Within r2SCAN with a full core hole, an O atom (neighbours Zn at 1.97 Å (which has 4 O), Zn at 1.98 Å (4 O), In at 2.09 Å (5 O), Zn at 2.27 Å (4 O); 2.37 Å from the defect) at an O vacancy (charge 0; the missing O was bonded to 1 In and 3 Zn; nearest metals Zn at 1.7 Å, Zn at 1.9 Å, In at 2.0 Å, Zn at 2.5 Å and Ga at 3.5 Å) in amorphous InGaZnO4 (a-InGaZnO4) (convolved with a 1 eV broadening function, energies calibrated on the observed peak of ZnO) (remark: not checked against measurements; a learned potential made the glass; it may ionize in a larger cell) is found to have a maximum cross-section σ_max of the 1st of 3 O K-edge absorption peaks of 0.92 Mb, an O K-edge XAS intensity at the top of peak 2 of 3 (as a cross section) of 0.92 Mb and an O K-edge NEXAFS cross section at the 3rd of 3 maxima of 0.37 Mb.